First-principles data

KDyS2 (R-3m, rhombohedral) by r²SCAN+rVV10 -> shear modulus 33 GPa, Young's modulus 81 GPa
LiZrCu4 (F-43m, cubic) by r²SCAN -> shear modulus 53 GPa, Young's modulus 140 GPa
Ba3Al2Sn2 (Immm) by PBEsol -> shear modulus 20 GPa, Young's modulus 51 GPa
K8Pb3ZnCl16 (C2/m, monoclinic) by r²SCAN+rVV10 -> shear modulus 10 GPa, Young's modulus 25 GPa
SrCdSb (C2/m, monoclinic) by r²SCAN+rVV10 -> shear modulus 17 GPa, Young's modulus 44 GPa
Hf2CN (R-3m, rhombohedral) by r²SCAN -> shear modulus 199 GPa, Young's modulus 477 GPa
Pd13Ge2 (P-1, triclinic) by r²SCAN -> shear modulus 33 GPa, Young's modulus 94 GPa
CoNiSi4 (R-3m, rhombohedral) by PBEsol -> shear modulus 82 GPa, Young's modulus 215 GPa
Ruddlesden-Popper Sr3Fe2O6 (I4/mmm) by r²SCAN+rVV10 -> shear modulus 62 GPa, Young's modulus 160 GPa
Ba3Ga2N4 (Pnna, orthorhombic) by r²SCAN -> shear modulus 32 GPa, Young's modulus 84 GPa
Y4ThN4 (I4/m, tetragonal) by r²SCAN -> shear modulus 81 GPa, Young's modulus 201 GPa
PdZn3 (I4/mmm) by r²SCAN -> shear modulus 41 GPa, Young's modulus 111 GPa
rhombohedral As2Te3 by r²SCAN+D4 -> shear modulus 21 GPa, Young's modulus 52 GPa
V6O13 (Fmmm, orthorhombic) by r²SCAN -> shear modulus 69 GPa, Young's modulus 184 GPa
Ba2CdAs2 (Ibam, orthorhombic) by r²SCAN -> shear modulus 18 GPa, Young's modulus 46 GPa
Zr24W7ReN48 (Cm, monoclinic) by r²SCAN -> shear modulus 82 GPa, Young's modulus 214 GPa
Li3Sc5Te8 (R-3m, rhombohedral) by r²SCAN -> shear modulus 31 GPa, Young's modulus 76 GPa
Hg2ZnTe3 (Cc, monoclinic) by r²SCAN -> shear modulus 17 GPa, Young's modulus 45 GPa
tsumgallite (GaO(OH)) by r²SCAN -> shear modulus 83 GPa, Young's modulus 207 GPa
Pd5Au7 (C2/m, monoclinic) by r²SCAN -> shear modulus 39 GPa, Young's modulus 108 GPa
ZrTa3B4 (Pmm2, orthorhombic) by r²SCAN -> shear modulus 201 GPa, Young's modulus 480 GPa
Sc6Pd7Ga16 (Fm-3m, cubic) by r²SCAN -> shear modulus 38 GPa, Young's modulus 104 GPa
Sr6ScGa(BO3)6 (R-3, rhombohedral) by r²SCAN -> shear modulus 53 GPa, Young's modulus 134 GPa
anatase TiO2 (I41/amd, tetragonal) by r²SCAN -> shear modulus 62 GPa, Young's modulus 168 GPa; vs expt.: TiO2 (rutile, P42/mnm): shear modulus = 115 GPa (isotropic average); TiO2 (tetragonal): Young's modulus = 283 GPa